r²SCAN-D4//ωB97X-D3(BJ) predicts that the product complex of the gas-phase ligand exchange SiH2(CH3)(N(CH3)2) + Al(CH3)3 → SiH(CH3)2(N(CH3)2) + AlH(CH3)2 (spin multiplicity 1) (remark: not checked against measurements) has a H(298 K) − ΣH(free reactants, 298 K) of -111.7 kJ/mol.
ωB97M-V//ωB97X-D3(BJ) gives an intermediate of the gas-phase oxidative addition NbCp(CO)3 + SiH2Cl2 → NbH(SiHCl2)Cp(CO)3 (total spin 0, having both the existing and the new bonds) (remark: not checked against measurements) a H(298 K) − ΣH(free reactants, 298 K) of -98.4 kJ/mol.
r²SCAN-D4//ωB97X-D3(BJ) predicts that the initial complex formed between RuF5 and HI in the gas phase before protolytic cleavage to RuF4I and HF (multiplicity = 4) (remark: not checked against measurements) has a H(298 K) − ΣH(free reactants, 298 K) of -86.0 kJ/mol.
PW6B95-D3(BJ)//ωB97X-D3(BJ) gives the reactant-side complex of the gas-phase abstraction Sc(N(CH3)2)3 + OH = Sc(CH3NCH2)(N(CH3)2)2 + H2O (total electron spin 1/2) (remark: not checked against measurements) a H(298 K) − ΣH(free reactants, 298 K) of -317.5 kJ/mol.
ωB97M-V//ωB97X-D3(BJ) predicts that the product complex of the gas-phase ligand exchange Sc(N(CH3)2)3 + SiH2Cl2 → Sc(N(CH3)2)2Cl + SiH2ClN(CH3)2 (spin multiplicity 1) (remark: not checked against measurements) has a H(298 K) − ΣH(free reactants, 298 K) of -229.6 kJ/mol.
PW6B95-D3(BJ)//ωB97X-D3(BJ) gives the reactant complex (RC) for the ligand-exchange reaction InHF2 + BH3 → InH2F + BH2F in the gas phase (spin multiplicity 1) (remark: not checked against measurements) a H(298 K) − ΣH(free reactants, 298 K) of -93.3 kJ/mol.
PW6B95-D3(BJ)//ωB97X-D3(BJ) gives the reactant complex of the gas-phase ligand exchange Pt(acac)2 + Al(CH3)2Cl → Pt(acac)Cl + Al(acac)(CH3)2 (singlet; acac: acetylacetonate) (remark: not checked against measurements; a run didn't converge) a H(298 K) − ΣH(free reactants, 298 K) of -82.8 kJ/mol.
ωB97M-V//ωB97X-D3(BJ) predicts that the product complex of the gas-phase protolysis Sc(acac)3 + HCl → Sc(acac)2Cl + Hacac (singlet; Hacac: acetylacetone (enol), acac: acetylacetonate) (remark: not checked against measurements) has a H(298 K) − ΣH(free reactants, 298 K) of -38.5 kJ/mol.
PW6B95-D3(BJ)//ωB97X-D3(BJ) predicts that the reactant complex of the gas-phase oxidative addition RhCp(CO) + PH3 → RhH(PH2)Cp(CO) (spin multiplicity 1) (remark: not checked against measurements) has a H(298 K) − ΣH(free reactants, 298 K) of -188.2 kJ/mol.
PBE0-D3(BJ)//ωB97X-D3(BJ) gives an intermediate of the gas-phase reaction MoH2Cp2 + Si(CH3)(OSiH3)3 → MoH2(CH3)Cp + Si(OSiH3)3(cyclo[CHCHCHCHCH]) (singlet, whose only reacting bonds are the old Mo-C and the new Mo-C; second reactant: a molecular model of a methyl; surface modeled: a low-k organosilicate) (remark: not checked against measurements) a H(298 K) − ΣH(free reactants, 298 K) of 170.5 kJ/mol.
PW6B95-D3(BJ)//ωB97X-D3(BJ) predicts that the reactant complex of the gas-phase abstraction Ru(Me-amd)2(CO)2 + OH → Ru(CH3NC(CH3)NCH2)(Me-amd)(CO)2 + H2O (doublet; Me-amd: N,N'-dimethylacetamidinate) (remark: not checked against measurements) has a H(298 K) − ΣH(free reactants, 298 K) of -38.4 kJ/mol.
ωB97M-V//ωB97X-D3(BJ) predicts that an intermediate in the gas-phase formation of GaH2(CH3) and AlH2(CH3) from GaH(CH3)2 and AlH3 via ligand exchange (total spin 0, having both the existing and the new bonds) (remark: not checked against measurements) has a H(298 K) − ΣH(free reactants, 298 K) of -97.2 kJ/mol.
ωB97M-V//ωB97X-D3(BJ) gives an intermediate of the gas-phase protolysis Co(EtCp)2 + HCl → Co(EtCp)Cl + EtCpH (doublet, whose only reacting bonds are the old Co-C and the new H-C; EtCpH: 1-ethylcyclopentadiene) (remark: not checked against measurements) a H(298 K) − ΣH(free reactants, 298 K) of 77.8 kJ/mol.
ωB97M-V//ωB97X-D3(BJ) gives the product complex of the gas-phase protolysis Ta(N(CH3)2)5 + HCOOH → Ta(N(CH3)2)4(HCOO) + HN(CH3)2 (singlet) (remark: not checked against measurements) a H(298 K) − ΣH(free reactants, 298 K) of -144.6 kJ/mol.
ωB97M-V//ωB97X-D3(BJ) gives the pre-reaction complex of the gas-phase protolysis InF3 + CH3C(O)OH → In(CH3C(O)O)F2 + HF (spin multiplicity 1) (remark: not checked against measurements) a H(298 K) − ΣH(free reactants, 298 K) of -152.6 kJ/mol.
r²SCAN-D4//ωB97X-D3(BJ) predicts that the reactant complex of the gas-phase abstraction Ta((CH3)3CN)(N(CH3)2)3 + OH → Ta(CH3C(CH2)(CH3)N)(N(CH3)2)3 + H2O (total electron spin 1/2) (remark: not checked against measurements) has a H(298 K) − ΣH(free reactants, 298 K) of -235.2 kJ/mol.
r²SCAN-D4//ωB97X-D3(BJ) predicts that the product-side complex of the gas-phase protolysis Zr(N(CH3)2)4 + CH3OH = Zr(N(CH3)2)3(CH3O) + HN(CH3)2 (spin multiplicity 1) (remark: not checked against measurements) has a H(298 K) − ΣH(free reactants, 298 K) of -131.7 kJ/mol.
ωB97M-V//ωB97X-D3(BJ) predicts that the reactant complex of the gas-phase protolysis V(N(CH3)2)4 + CH3OH → V(N(CH3)2)3(CH3O) + HN(CH3)2 (total electron spin 1/2) (remark: not checked against measurements) has a H(298 K) − ΣH(free reactants, 298 K) of -24.6 kJ/mol.
ωB97M-V//ωB97X-D3(BJ) gives the reactant complex of the gas-phase oxidative addition Rh(hfac)(CO) + HI → RhH(hfac)I(CO) (singlet; hfac: hexafluoroacetylacetonate) (remark: not checked against measurements) a H(298 K) − ΣH(free reactants, 298 K) of -98.3 kJ/mol.
PW6B95-D3(BJ)//ωB97X-D3(BJ) predicts that the reactant complex of the gas-phase protolysis HfCl4 + (CH3)2NNH2 → Hf(CH3N(CH3)NH)Cl3 + HCl (singlet) (remark: not checked against measurements) has a H(298 K) − ΣH(free reactants, 298 K) of -105.6 kJ/mol.
ωB97M-V//ωB97X-D3(BJ) gives an oxidative-addition intermediate for RhCl3(g) + N2H4(g) → Rh(NH2)2Cl3(g) (total spin 0, having both the existing and the new bonds) (remark: not checked against measurements; a ground state's spin is unsure) a H(298 K) − ΣH(free reactants, 298 K) of -190.6 kJ/mol.
PW6B95-D3(BJ)//ωB97X-D3(BJ) gives the precursor complex Ir(acac)(CO)·H2S of the gas-phase oxidative addition to IrH(acac)(SH)(CO) (singlet; acac: acetylacetonate) (remark: not checked against measurements) a H(298 K) − ΣH(free reactants, 298 K) of -176.3 kJ/mol.
PBE0-D3(BJ)//ωB97X-D3(BJ) gives the initial complex formed between Hf(OH)3I and H2O in the gas phase before protolytic cleavage to Hf(OH)4 and HI (spin multiplicity 1) (remark: not checked against measurements) a H(298 K) − ΣH(free reactants, 298 K) of -56.1 kJ/mol.
PBE0-D3(BJ)//ωB97X-D3(BJ) gives the reactant complex of the gas-phase protolysis MoCp2Cl2 + N2H4 → Mo(NH2NH)CpCl2 + CpH (spin multiplicity 1) (remark: not checked against measurements) a H(298 K) − ΣH(free reactants, 298 K) of -36.3 kJ/mol.